First-principles data

| formula | space group | functional | result |
|---|---|---|---|
| tetragonal Ag2MnGeTe4 | No. 121 | r2SCAN + spin-orbit coupling | anisotropy constant K 0.034 MJ/m³; magnetocrystalline anisotropy energy 0.052 meV per magnetic atom |
| orthorhombic LaCoH4 | No. 63 | r²SCAN | magnetic moment per atom 0.0 μB/atom |
| hexagonal YCo2 | No. 191 | r²SCAN | bulk modulus B 107 GPa |
| orthorhombic SrGeOS2 | No. 19 | r²SCAN | occupation n_3p per S atom 4.9; centre of gravity of the occupied S 3p states with respect to the top of the valence band -1.17 eV |
| monoclinic InTe (indium monotelluride) | No. 12 | r2SCAN+rVV10 shifted to the HSE06 gap | theoretical offset of the absorption onset above the band gap 0.17 eV; direct-transition absorption onset at α = 10 × 10⁴ cm⁻¹ 2.34 eV; absorption coefficient at 589 nm from direct transitions 5.9 per μm; theoretical maximum power conversion efficiency of a 0.5 μm thick solar cell from direct absorption 28.0 % |
| trigonal Li2CeCoH8 | No. 164 | r²SCAN | mean atomic volume 8 Å3/atom |
| hexagonal LaCo4B | No. 191 | r²SCAN | theoretical VBM–CBM gap 0.0 eV |
| Mo3SnN | Pm-3m | r²SCAN | ε″ (interband, 3 eV) 20; ε″ (interband, 5 eV) 7.7 |